Simulation summary

PET-OMAD-S (machine-learned potential) gives Sb substituting for Te (site 1 of 2) in Mo2SSeTe2 in P3m1 (1 in 8) (remark: doubtful: it includes the strain energy of another functional's geometry) a substitution energy of 0.50 eV.

PBEsol predicts that Hf substituting for Zr in Zr4Co7Ge6 in Im-3m (12.5% Hf) has a density of states within about 0.4 eV of the Fermi level of 0.541 states/eV per atom.